{"formula": "substitutional nitrogen (N_O) with additional hydrogen near the a-HfO2/a-In2O3 heterointerface", "case": "d_int = 2.3 Å (in a-In2O3, from interface #1)", "xc": "DFT-r2SCAN", "remark": "one site in one model; one charge is only metastable; the glass itself may hold the carrier; the passivant doesn't stay bonded at the defect; includes a wider rearrangement of the stack; its depth differs with its charge; the same calculation in HSE06 missed its lab check", "transition level above valence band of amorphous In2O3 (+6/+5) [eV]": 1.55, "transition level above valence band of amorphous In2O3 (+5/+4) [eV]": 1.47}